{"formula": "Ti3W5", "sg": "C2/m", "case": "neutral W vacancy (next to 2 Ti and 6 W), 24-atom cell", "xc": "TM", "density of states N(E) averaged over approximately E_F ± 0.4 eV [states/eV per atom]": 1.035}
{"formula": "NbNiAs", "sg": "No. 62", "case": "(001) surface, slab thickness = 3.6 Å", "xc": "PBEsol", "surface formation energy [J m-2]": 1.90}
{"formula": "ordered PbSe0.5Te0.5", "sg": "No. 59", "case": "F(i)×, 32-site supercell, all Δμ = 0 relative to the elemental phases", "xc": "PBEsol", "defect formation energy [eV]": -2.07}
{"formula": "MgCdHf2Pt3", "sg": "No. 6", "xc": "PET-MAD-S 1.6 (machine-learned potential)", "E_form [eV atom⁻¹]": -0.88}
{"formula": "Ru2Ni2Cu", "sg": "No. 139", "xc": "BEEF-vdW", "remark": "doubtful: it includes the strain energy of another functional's geometry", "E_form [eV atom⁻¹]": 0.09}
{"formula": "CaZrO3 (calcium zirconium oxide)", "case": "(010) film, with a thickness of about 10 Å, orientation given in the ordered crystal's own axes", "xc": "HSE06", "computed lowest direct band-gap energy E_dir [eV]": 2.750}
{"formula": "K2CdGeSe4", "sg": "No. 121", "xc": "HSE06", "computed band gap [eV]": 2.80}
{"formula": "Ga3Al3P2As4", "sg": "No. 25", "xc": "GFN1-xTB (tight binding)", "Hill-averaged shear modulus G_H [GPa]": 32.13, "polycrystalline Young's modulus (Hill) [GPa]": 82.63, "polycrystalline Poisson's ratio ν (Hill average)": 0.286, "empirical-model Hv [GPa]": 4.851}